DFT results

| formula | symmetry | method | absorption of a small sphere in water (400 to 700 nm) [μm²/μm³] | absorption of a small sphere in water (700 to 1350 nm) [μm²/μm³] |
|---|---|---|---|---|
| LaMg<sub>6</sub>Zn<sub>4</sub> intermetallic | P-6m2 | r²SCAN | 12 | 3.5 |